First-principles data

hexagonal Sc6RhSn2 (space group P-62m, hexagonal) by r2SCAN meta-GGA -> states at the Fermi level 0.65 per eV per atom